thermal ALD of Ru on Ru(0001) from RuCp2, then O3, then H2, doses: 10 Pa for 2 s then 100 Pa for 10 s then 100 Pa for 10 s, with 5 s purges
functional: a mean-field microkinetic model on optB88-vdW//rev-vdW-DF2 (worse than guessing on published processes)
remark: this model missed its lab check; the model has no sink for the precursor's carbon, so any that stays limits growth; no growth of Ru, with solid RuO2 favoured; that may be false, as this functional puts deposition too far uphill
net Ru deposition per ALD cycle at 100 °C: 0.00 atoms/nm²